Relaxed structures from a DFT study of the aqueous cleavage of the Si-Si bond of SiF3-Si(SiH3)(GeH3)2 (a cluster model of SiGe) by HF2⁻; 3 further explicit waters

They can include metastable forms and fragments. Learned potentials proposed many of the starting structures.

The reactants' complex (5 F, 2 Ge, 16 H, 3 O and 3 Si atoms, charge -1, singlet), relaxed in B3LYP-D4 in a continuum of water:
29
pbc="F F F"
F 0.401 -2.418 0.629
Si -0.767 -1.414 0.155
F -0.711 -1.318 -1.454
F -2.049 -2.417 0.305
Si -1.288 0.462 1.412
Si 0.494 0.864 2.878
Ge -1.606 2.288 -0.106
Ge -3.325 0.012 2.587
F 1.145 0.009 -0.091
F 3.262 -0.939 0.16
O 1.341 -1.191 -3.707
O 3.516 -2.286 -2.306
O 1.28 1.245 -2.432
H 1.424 1.876 2.318
H 1.242 -0.391 3.146
H -0.025 1.376 4.175
H -0.282 3.043 -0.326
H -2.644 3.269 0.477
H -2.124 1.78 -1.466
H -4.479 -0.259 1.6
H -3.175 -1.219 3.506
H -3.707 1.225 3.46
H 2.324 -0.528 0.07
H 1.307 -0.278 -3.327
H 0.571 -1.629 -3.312
H 3.47 -1.841 -1.438
H 2.758 -1.913 -2.811
H 0.459 1.739 -2.573
H 1.189 0.854 -1.529

The products' complex (5 F, 2 Ge, 16 H, 3 O and 3 Si atoms, charge -1, singlet), relaxed in B3LYP-D4 in a continuum of water:
29
pbc="F F F"
F 3.509 -0.123 -0.207
Si 2.96 -1.702 -0.433
F 2.236 -3.184 -0.775
F 4.076 -2.363 0.631
Si -1.18 1.364 0.742
Si -2.035 2.463 2.627
Ge -2.877 1.205 -0.935
Ge 0.693 2.574 -0.117
F 3.995 -1.885 -1.753
F 1.83 -1.468 0.84
O -0.527 -2.815 0.964
O -0.668 -2.062 -1.654
O 1.676 -0.952 -1.629
H -1.003 2.583 3.692
H -3.202 1.73 3.187
H -2.481 3.832 2.253
H -2.351 0.472 -2.189
H -3.334 2.614 -1.366
H -4.108 0.435 -0.412
H 1.856 2.617 0.896
H 0.281 4.023 -0.448
H 1.219 1.935 -1.423
H 1.566 0.01 -1.54
H -0.361 -3.766 1.053
H 0.361 -2.396 1.013
H -1.366 -1.402 -1.786
H 0.746 -1.367 -1.645
H -0.747 -0.003 1.131
H -0.763 -2.371 -0.717

An intermediate (5 F, 2 Ge, 16 H, 3 O and 3 Si atoms, charge -1, singlet), relaxed in B3LYP-D4 in a continuum of water:
29
pbc="F F F"
F 2.862 0.805 2.088
Si 1.8 0.203 0.993
F 2.306 0.449 -0.566
F 2.608 -1.296 0.996
Si -0.231 -0.812 1.58
Si -1.663 0.685 2.668
Ge 0.138 -2.727 2.963
Ge -1.346 -1.584 -0.394
F 1.029 1.761 0.926
F 1.098 3.169 -4.589
O -0.216 1.537 -3.377
O 1.356 -0.657 -2.954
O -0.819 2.544 -0.93
H -2.154 1.734 1.734
H -0.974 1.361 3.801
H -2.85 -0.025 3.218
H 0.834 -3.857 2.174
H -1.198 -3.284 3.505
H 1.028 -2.381 4.177
H -1.738 -0.417 -1.323
H -0.446 -2.553 -1.192
H -2.635 -2.345 -0.014
H 0.554 2.484 -4.07
H 0.316 0.713 -3.235
H -0.438 1.876 -2.47
H 0.834 -1.447 -2.742
H 1.758 -0.395 -2.104
H -0.158 2.267 -0.26
H -1.659 2.188 -0.602

An intermediate (5 F, 2 Ge, 16 H, 3 O and 3 Si atoms, charge -1, singlet), relaxed in B3LYP-D4 in a continuum of water:
29
pbc="F F F"
F -1.142 -3.286 1.679
Si -1.926 -1.834 2.023
F -3.414 -2.51 1.633
F -2.084 -2.188 3.651
Si -0.356 1.417 -0.68
Si -0.891 3.438 -1.75
Ge 1.509 0.812 -2.096
Ge 1.002 2.341 1.087
F -0.352 -1.119 2.326
F -2.602 -0.308 2.18
O 1.645 -1.615 0.899
O 0.439 -2.629 -1.105
O -1.681 -1.409 0.194
H 0.25 4.376 -2
H -1.513 3.218 -3.094
H -1.896 4.242 -0.986
H 1.136 -0.265 -3.162
H 2.203 1.94 -2.918
H 2.672 0.152 -1.295
H 0.17 2.869 2.294
H 1.949 3.527 0.727
H 1.95 1.271 1.706
H -1.396 -0.455 -0.034
H 1.241 -2.03 0.044
H 0.859 -1.383 1.507
H 0.548 -3.587 -1.223
H 0.634 -2.224 -1.968
H -1.041 -1.984 -0.29
H 2.087 -0.779 0.649

An intermediate (5 F, 2 Ge, 16 H, 3 O and 3 Si atoms, charge -1, singlet), relaxed in B3LYP-D4 in a continuum of water:
29
pbc="F F F"
F -0.124 1.76 2.338
Si -0.724 0.893 0.969
F -2.044 0.357 1.91
F -1.585 2.278 0.471
Si -1.406 -0.423 -0.933
Si -2.767 -2.249 -0.391
Ge 0.438 -1.373 -2.129
Ge -2.634 0.792 -2.59
F 0.211 -0.51 1.539
F 0.682 1.445 0.089
O 3.171 0.562 -0.286
O 2.313 1.652 3.444
O 2.698 -0.42 2.018
H -3.083 -3.123 -1.559
H -4.075 -1.816 0.179
H -2.124 -3.125 0.631
H 0.02 -2.36 -3.25
H 1.391 -2.162 -1.195
H 1.309 -0.29 -2.814
H -3.033 -0.051 -3.829
H -3.953 1.374 -2.021
H -1.826 1.999 -3.13
H 3.21 -0.104 -0.992
H 2.84 2.427 3.19
H 2.25 0.913 -0.313
H 1.713 -0.578 1.854
H 1.413 1.808 3.069
H 2.686 0.413 2.631
H 3.03 -0.089 1.099

An intermediate (5 F, 2 Ge, 16 H, 3 O and 3 Si atoms, charge -1, singlet), relaxed in B3LYP-D4 in a continuum of water:
29
pbc="F F F"
F 2.591 0.57 2.192
Si 1.907 -0.848 2.853
F 0.637 0.027 3.359
F 1.929 -1.512 1.36
Si -1.27 0.592 -0.2
Si -3.369 1.583 0.151
Ge -1.521 0.03 -2.529
Ge -1.738 -1.593 0.698
F 1.241 -2.241 3.477
F 3.211 -1 3.809
O 1.471 2.011 0.276
O 2.018 -1.36 -1.495
O 2.669 1.245 -1.836
H -4.546 0.779 -0.302
H -3.62 1.874 1.597
H -3.493 2.9 -0.546
H -2.898 -0.552 -2.962
H -1.277 1.237 -3.479
H -0.488 -1.043 -2.988
H -0.687 -2.653 0.269
H -3.11 -2.196 0.274
H -1.749 -1.631 2.25
H 2.226 1.583 -2.631
H 1.918 1.527 1.018
H 0.489 1.542 0.169
H 1.903 -1.426 -0.53
H 1.125 -1.475 -1.861
H 1.981 1.755 -0.592
H 2.45 0.275 -1.8

An intermediate (5 F, 2 Ge, 16 H, 3 O and 3 Si atoms, charge -1, singlet), relaxed in B3LYP-D4 in a continuum of water:
29
pbc="F F F"
F 1.577 -0.618 0.586
Si 1.135 0.813 -0.265
F 0.941 2.373 -0.911
F 2.346 0.486 -1.406
Si -0.626 -0.214 -1.496
Si 0.085 -1.044 -3.565
Ge -2.424 1.292 -1.964
Ge -1.633 -2.065 -0.362
F 0.091 1.248 1.043
F 2.587 1.118 3.414
O -1.151 -0.066 3.058
O 2.572 1.641 0.809
O 1.389 -0.922 3.239
H 1.139 -2.086 -3.401
H 0.666 0.036 -4.412
H -1.019 -1.666 -4.351
H -1.974 2.465 -2.869
H -2.985 1.921 -0.666
H -3.617 0.612 -2.68
H -2.604 -2.861 -1.269
H -0.582 -3.075 0.157
H -2.463 -1.616 0.866
H 0.422 -0.699 3.339
H -1.735 -0.749 2.69
H -0.835 0.434 2.274
H 2.563 1.48 1.79
H 2.609 2.604 0.687
H 1.482 -1.038 2.266
H 2.043 0.195 3.399
